{"compound": "isolated Sb adatom at the A-type step (square microfacet) of Re(0001)", "method": "transition-state theory on r2SCAN+rVV10", "remark": "this method missed its lab check on barriers", "interlayer mass-transport rate per path, hopping mechanism, downward, at 25 °C [s⁻¹]": 1.5e+06, "interlayer mass-transport rate per path, hopping mechanism, downward, at 100 °C [s⁻¹]": 2.6e+07, "interlayer mass-transport rate per path, hopping mechanism, downward, at 250 °C [s⁻¹]": 6.5e+08, "interlayer mass-transport rate per path, hopping mechanism, downward, at 400 °C [s⁻¹]": 3.9e+09}
{"compound": "a single Au adatom at an A step (with a square microfacet) of Ti(0001)", "method": "transition-state theory on PBEsol", "remark": "the same calculation in r2SCAN+rVV10 missed its lab check on barriers", "interlayer mass-transport rate per path, hopping mechanism, downward, at 25 °C [s⁻¹]": 21, "interlayer mass-transport rate per path, hopping mechanism, downward, at 100 °C [s⁻¹]": 3100, "interlayer mass-transport rate per path, hopping mechanism, downward, at 250 °C [s⁻¹]": 950000, "interlayer mass-transport rate per path, hopping mechanism, downward, at 400 °C [s⁻¹]": 2.3e+07}
{"compound": "single In adatom at a close-packed step on vicinal Pt(100)", "method": "transition-state theory on r2SCAN+rVV10", "remark": "this method missed its lab check on barriers; the program warned about an electronic state", "interlayer mass-transport rate per path, hopping mechanism, downward, at 25 °C [s⁻¹]": 5.2, "interlayer mass-transport rate per path, hopping mechanism, downward, at 100 °C [s⁻¹]": 1200, "interlayer mass-transport rate per path, hopping mechanism, downward, at 250 °C [s⁻¹]": 640000, "interlayer mass-transport rate per path, hopping mechanism, downward, at 400 °C [s⁻¹]": 2e+07}
{"compound": "single silver adatom at the B-type step edge, with its triangular microfacet, on hafnium (0001)", "method": "transition-state theory on PBEsol", "remark": "the same calculation in r2SCAN+rVV10 missed its lab check on barriers", "interlayer mass-transport rate per path, hopping mechanism, downward, at 25 °C [s⁻¹]": 2.0, "interlayer mass-transport rate per path, hopping mechanism, downward, at 100 °C [s⁻¹]": 480, "interlayer mass-transport rate per path, hopping mechanism, downward, at 250 °C [s⁻¹]": 250000, "interlayer mass-transport rate per path, hopping mechanism, downward, at 400 °C [s⁻¹]": 8e+06}
{"compound": "single chromium adatom at the B-type step edge, with its triangular microfacet, on gold (111)", "method": "transition-state theory on PBEsol with r2SCAN+rVV10's prefactor", "remark": "the same calculation in r2SCAN+rVV10 missed its lab check on barriers", "interlayer mass-transport rate per path, hopping mechanism, downward, at 25 °C [s⁻¹]": 99000, "interlayer mass-transport rate per path, hopping mechanism, downward, at 100 °C [s⁻¹]": 3e+06, "interlayer mass-transport rate per path, hopping mechanism, downward, at 250 °C [s⁻¹]": 1.5e+08, "interlayer mass-transport rate per path, hopping mechanism, downward, at 400 °C [s⁻¹]": 1.3e+09}
{"compound": "single platinum adatom at the B-type step edge, with its triangular microfacet, on zirconium (0001)", "method": "transition-state theory on RPBE with PBEsol's prefactor", "remark": "the same calculation in r2SCAN+rVV10 missed its lab check on barriers; the program warned about an electronic state; the slab's magnetism may be an artefact", "interlayer mass-transport rate per path, hopping mechanism, downward, at 25 °C [s⁻¹]": 3.5e-10, "interlayer mass-transport rate per path, hopping mechanism, downward, at 100 °C [s⁻¹]": 8.4e-06, "interlayer mass-transport rate per path, hopping mechanism, downward, at 250 °C [s⁻¹]": 0.82, "interlayer mass-transport rate per path, hopping mechanism, downward, at 400 °C [s⁻¹]": 480}